Computed values

Crystal	Case	Theory	Remark	net Ir deposition per ALD cycle at 400 °C [atoms/nm²]
Ir(MeCp)(cod)/purge/O3/purge thermal ALD cycle for Ir growth on Ir(211)	doses: 10 Pa for 2 s then 100 Pa for 10 s, with 5 s purges, cod: 1,5-cyclooctadiene	a mean-field microkinetic model on optB88-vdW//rev-vdW-DF2 (worse than guessing on published processes)	this model missed its lab check; every site acts as a step edge in the model; the precursor already loosens a ligand as it lands; the model has no sink for the precursor's carbon, so any that stays limits growth; saturation is unsure, as dense layers rebuild the surface; etching; that may be false, as this functional puts deposition too far uphill; the outcome rests on a by-product's vapour pressure, which is very unsure; etching may be this functional's error	-0.60